formula & case & method & remark & reaction energy at infinite separation of the adsorbed species [eV] \\
\hline
reaction Me-amd* → CH3NC(CH3)NCH2* + H* on Al/Sc-terminated Al3Sc(111) & Me-amd: N,N'-dimethylacetamidinate & optB88-vdW//rev-vdW-DF2 & not checked against measurements & -0.05 \\